Calculated properties

Ta<sub>3</sub>O<sub>7</sub>F [Amm2]
functional: r2SCAN+rVV10
ε(0): 120

potassium fluoride (K<sub>2</sub>F<sub>3</sub>) [I4/mmm]
functional: r2SCAN+rVV10
theoretical density: 2.50 g/cm^3
E<sub>compound</sub> − E<sub>competing</sub> phases: 33 meV atom⁻¹
cohesive energy: 3.31 eV/atom

spinel CoCr2O4 [Fd-3m]
functional: r2SCAN+U
E<sub>form</sub>: -2.1 eV/atom
observed: formation enthalpy = -1432.2 kJ/mol (spinel, 298 K)

zirconium niobium antimonide (ZrNbSb) [I4/mmm]
functional: r2SCAN, from the optical spectrum
intraband plasma energy ħω_p: 3.43 eV